We ran RPBE + transition-state theory with r2SCAN vibrations on Al3Y in P63/mmc (0.2 at.% excess Y) (remark: the same calculation in r2SCAN missed its lab check on diffusion in compounds; a lower path may exist) and found that its activation energy for net-transport (non-tracer) diffusion of Y in the basal plane at 300 °C is 2.27 eV, its lg(D⊥c/(cm²/s)) of Y, net-transport non-tracer diffusivity, T = 100 °C is -33.3, its lg(D⊥c/(cm²/s)) of Y, net-transport non-tracer diffusivity, T = 300 °C is -22.6 and its lg(D⊥c/(cm²/s)) of Y, net-transport non-tracer diffusivity, T = 400 °C is -19.7.

When an O atom (bonded to 2 Ga and 1 Zn; 3.40 Å from the defect) at an O vacancy holding two H (charge 0; as two H on metals; the missing O was bonded to 3 Ga; nearest metals Ga at 1.9 Å, Ga at 2.0 Å, Ga at 2.4 Å, Ga at 3.3 Å and Ga at 3.4 Å) in amorphous Ga-Zn oxide (Ga:Zn = 2:1) is calculated with LAK on r2SCAN geometries (remark: such values missed their lab check; a learned potential made the glass), the ¹⁷O NMR quadrupolar coupling parameter C_Q is 5.95 MHz.

When anatase TiO2 with 1 Mg for Ti and 2 F for O in 8 formula units (lowest arrangement found, stress-free, space group Cm, the ideal anatase cell's axes a ≤ b) is calculated with r2SCAN+rVV10 (remark: not checked against measurements; includes local shifts around the defects), the mean Ti polar displacement ⟨ua⟩ is 0.019 Å, the average Ti polar off-centering along b is 0.000 Å, the mean Ti polar displacement ⟨uc⟩ is 0.054 Å and the P_ion (formal charges) is 8.9 μC/cm².

We ran harmonic transition-state theory on rev-vdW-DF2 on Rh(CH2CHCH2)2* ⟶ Rh(CH2CHCH2)(CH2CCH2)* + H* at the Si-terminated (011) facet of RhSi (MnP structure type, lattice constants b < a < c) (remark: this method missed its lab check on barriers; the barrier may be too low, as DFT didn't follow the whole path) and found that its log10 of the forward rate coefficient in s⁻¹ at 200 °C is 3.1, its log10 of the forward rate coefficient in s⁻¹ at 300 °C is 4.9, its log10 of the forward rate coefficient in s⁻¹ at 400 °C is 6.2 and its log10(k_rev/s⁻¹) at 300 °C, per site at unit coverages is 3.0.

When the surface dissociation step AlH(CH2CHCH2)* + * → Al(CH2CHCH2)* + H* on Al/Rh-terminated RhAl(110) is calculated with RPBE//rev-vdW-DF2 (remark: this method puts whole depositions too far uphill), the reaction energy at infinite separation of the adsorbed species is -0.06 eV.

We ran r2SCAN on r2SCAN+rVV10 geometries on a Si atom (in C4H12NSi; bonded to N and 2 C, and to Ti of the surface) of the adsorbed product of the step SiMe2(NMe2)2 → SiMe2(NMe2)* + NMe2* on clean TiN(100) surface (adsorbed at an areal density of 0.86/nm²) (remark: the product may have lower forms) and found that its Q_Bader of Si (ground state) is 1.72 e.

We ran B2GP-PLYP-D3(BJ)//ωB97X-D3(BJ) on dissociative electron capture by gaseous InHCl to give InCl + H⁻ (remark: not checked against measurements) and found that its 0 K thermochemical threshold energy is 0.13 eV.

When cobalt replacing rhodium at the 60-degree (1/2)⟨110⟩ dislocation in elemental rhodium in No. 225 (dislocation with b = 1/2⟨110⟩ lying along ⟨110⟩ in the (111) slip plane, defect–image distance 8.0 Å along the line) is calculated with r2SCAN on PBEsol geometries (remark: this method missed its lab check in other metals; relaxed with another moment than this method's), the binding energy to the dislocation (positive = attractive) is 0.30 eV.

When a carbon substitutional on nitrogen in cubic boron nitride (charge 0, spin 1/2, about C3v symmetry, nucleus: N with 4 B at 1.56 to 1.59 Å, 2.5 Å from the atom with the most spin, mean of 3 alike) is calculated with hybrid DFT (HSE06), the integrated p spin density inside the atomic PAW sphere is 0.040 electrons.

When a Ga atom (bonded to 4 O; 3.54 Å from the defect) at an O vacancy holding two H (charge 0; as two H on metals; the missing O was bonded to 1 In and 2 Ga; nearest metals Ga at 2.0 Å, Ga at 2.0 Å, In at 2.4 Å, Zn at 2.9 Å and Zn at 3.0 Å) in amorphous InGaZnO4 (a-InGaZnO4) is calculated with DFT (r2SCAN) (remark: not checked against measurements; a learned potential made the glass; with the core hole its sign may differ), the initial-state Ga 1s core-level binding energy shift relative to the Ga average in the defect-free film is 0.18 eV and the initial-state chemical shift of the Ga 1s XPS binding energy from the same atom's defect-free value is 0.04 eV.

We ran hybrid DFT (HSE06) on the complex formed by a nitrogen substitutional on oxygen and a carbon substitutional on aluminum in sapphire (aluminum(III) oxide) (charge -1, spin 1/2, about C1 symmetry, nucleus: O with 1 C at 1.44 Å and 3 Al at 1.94 to 2.13 Å, 1.44 Å from the atom with the most spin) (remark: this charge is never the stable one) and found that its integrated p spin density inside the atomic PAW sphere is 0.029 electrons.

When a surface O atom (bonded to H, and to Cl of the adsorbate; accepting an H bond from O, donating an H bond to O; 1.4 Å above the adsorbate-free surface's top heavy atom) beside reacted ClF3 (split into ClF2HO (with OH from the slab, with no bond to the surface) and F (on Si)) on hydroxylated α-cristobalite SiO2(101) (single silanols, 4.9 OH/nm²) (adsorbed at an areal density of 0.61/nm²) is calculated with HSE06 ΔSCF on r2SCAN+rVV10 geometries (remark: its lab check passed, but had no case like this; other products may be lower), the O 1s binding energy (referenced to the vacuum level of the adsorbate-free surface, calibrated to one measured line) is 538.32 eV and the XPS chemical shift of O 1s from the substrate component is 0.37 eV.

We ran CCSD(T)//PBE0-D3(BJ) on the gas-phase reaction AlF3(thf) → AlF3 + THF (thf: tetrahydrofuran) and found that its enthalpy of bond dissociation at 298 K is 160.9 kJ mol⁻¹.

When the reaction H2* → 2 H* on Mo(110) precovered with 2.7 N(CH3)2 per nm² (1.12 nm² cell) is calculated with rev-vdW-DF2 (remark: not checked against measurements; an adsorbed state may be short-lived), the reaction energy at infinite separation of the adsorbed species is -1.11 eV.

We ran r2SCAN-D4//ωB97X-D3(BJ) on the gas-phase dissociative ionization e⁻ + InH2(SMe) → InH2⁺ + SMe + 2 e⁻ (remark: not checked against measurements) and found that its 0 K thermochemical threshold energy is 9.79 eV.

When gaseous Ir(CO)(PMe3) (name: carbonyl(trimethylphosphine)iridium) is calculated with PBE0-D3(BJ)//ωB97X-D3(BJ) (remark: not checked against measurements), the ionization energy without geometry relaxation is 7.14 eV and the anion vertical detachment energy is 1.59 eV.

We ran DFT (r2SCAN) on a Zn atom (bonded to 4 O; 3.54 Å from the defect) at interstitial H (charge +1; as a hydroxyl; nearest metals In at 2.4 Å, In at 2.6 Å, In at 2.8 Å, In at 2.9 Å and In at 3.4 Å) in In-Ga-Zn oxide (amorphous, 3:1:2 metal atomic ratio) (remark: not checked against measurements; a learned potential made the glass; without the cell's charged background, about 0.2 eV higher per unit of positive charge; with the core hole its sign may differ) and found that its initial-state Zn 1s core-level binding energy shift relative to the Zn average in the defect-free film is 0.14 eV and its initial-state chemical shift of the Zn 1s XPS binding energy from the same atom's defect-free value is -0.05 eV.

We ran HSE06 on r2SCAN geometries on an O atom (bonded to 3 Ga; 2.59 Å from the defect) at an O vacancy holding one H (charge +1; as H on metal; the missing O was bonded to 3 Ga; nearest metals Ga at 1.9 Å, Ga at 2.1 Å, Ga at 2.3 Å, In at 3.0 Å and Ga at 3.4 Å) in indium gallium oxide (amorphous, 1 In per 5 Ga) (remark: such values missed their lab check; a learned potential made the glass) and found that its ¹⁷O NMR quadrupolar coupling parameter C_Q is 6.36 MHz.

When the decomposition of adsorbed N(CH3)2 to adsorbed CH3NCH2 and adsorbed H on the silicon-terminated (10-11) face of hexagonal MoSi2 is calculated with harmonic transition-state theory on rev-vdW-DF2 (remark: this method missed its lab check on barriers), the log10 of the forward rate coefficient in s⁻¹ at 200 °C is 3.0, the log10 of the forward rate coefficient in s⁻¹ at 300 °C is 4.8, the log10 of the forward rate coefficient in s⁻¹ at 400 °C is 6.0 and the log10(k_rev/s⁻¹) at 300 °C, per site at unit coverages is 3.5.

When a surface Ru atom (bonded to 6 Al and 4 Ru, and to Cl of the adsorbate; 0.1 Å above the adsorbate-free surface's top heavy atom; one of 4 alike) beside intact adsorbed Si2Cl6 on clean RuAl(110) surface (adsorbed at an areal density of 1.00/nm²) is calculated with r2SCAN+rVV10 (remark: at best metastable, as a reacted form is lower), the minimum bond distance r_min(Ru–Al) is 2.57 Å, the longest Ru-Al bond distance is 2.63 Å, the minimum Ru–Ru bond length is 2.97 Å, the max. Ru-Ru bond distance is 3.04 Å and the surface–adsorbate Ru–Cl bond length is 2.56 Å.

We ran RPBE//rev-vdW-DF2 on the reaction Mo(NH)Br* → MoNBr* + H* on Mo/N-terminated β-Mo2N(001) (remark: this method puts whole depositions too far uphill) and found that its reaction energy at infinite separation of the adsorbed species is -0.01 eV.

We ran HSE06 on r2SCAN geometries on a Ga atom (neighbours O at 1.82, 1.84 and 1.92 Å; nearest metal Zn at 2.62 Å; 2.21 Å from the defect) with the most spin in its sphere at an O vacancy holding one H (charge 0; as H on metal; the missing O was bonded to 2 Ga and 2 Zn; nearest metals Zn at 1.4 Å, Ga at 1.9 Å, Ga at 2.3 Å, Zn at 2.6 Å and Zn at 3.0 Å) in amorphous In-Ga-Zn oxide (In:Ga:Zn = 1:1:4) (remark: a learned potential made the glass; this form is never the stable one in HSE06) and found that its s-orbital spin population in the atom's PAW sphere is 0.068 electrons, its p component of the local spin magnetization in the PAW sphere is 0.091 electrons and its d-projected spin population within the atomic PAW sphere is 0.016 electrons.

We ran ωB97M-V/SMD//B3LYP-D4 with no outer waters on the aqueous conversion of [Co(CH2N5)2(H2O)4] (octahedral, quartet, ligand bound by 2 ring N) to [Co(CH2N5)2(H2O)3] (trigonal bipyramidal, quartet, ligand bound by 2 ring N) (balanced by liquid water; ligand, in any protonation state: 5-aminotetrazolate) (remark: not checked against measurements) and found that its standard ΔG at 25 °C is 14.0 kJ mol⁻¹.

We ran transition-state theory on optB88-vdW//r2SCAN+rVV10 on pentakis(dimethylamido)tantalum adsorbed on a full inhibitor layer of acetylacetone (enol) (bound by Hacac → C5H7O2* + ½ H2; 2.7 per nm²) on bare Cu(111) (1.48 nm² cell, gas at 10 Pa) (remark: not checked against measurements; with estimated vibrations) and found that its log10 θeq of the intact molecule at 250 °C, neglecting reactions is -8.2.